formula & space group & method & polarization extinction ratio (PER) of the wire grid at 365 nm [dB] & WGP transmission T (λ = 365 nm) [%] \\
\hline
Nd5ZnSe4 & I4/m & Meep, on r²SCAN & 9.0 & 67 \\
V2Cu & P21/m & Meep, on r²SCAN & 36.2 & 67 \\
YIr2P & Pnma & Meep, on r²SCAN & 28.9 & 65 \\
Cu5Zn2Si & I4/mmm & Meep, on r²SCAN & 24.6 & 66 \\
Pa2Co6B & Fm-3m & Meep, on r²SCAN & 46.9 & 60 \\
LaNi2AsN & Cmcm & Meep, on r²SCAN & 18.2 & 65 \\
Pt2ZrSn & Fm-3m & Meep, on r²SCAN & 32.2 & 64 \\
Tm3Ru2Ge3 & Cmcm & Meep, on r²SCAN & 28.2 & 65 \\
Mn3WO6 & R-3 & Meep, on r²SCAN+U with the gap of HSE06 & 9.7 & 78 \\
Pd3InSn & Cmcm & Meep, on r²SCAN & 18.0 & 64 \\
Mn2Co3Si & Cmmm & Meep, on r²SCAN & 38.4 & 65 \\
VPtAl & P63/mmc & Meep, on r²SCAN & 26.7 & 65 \\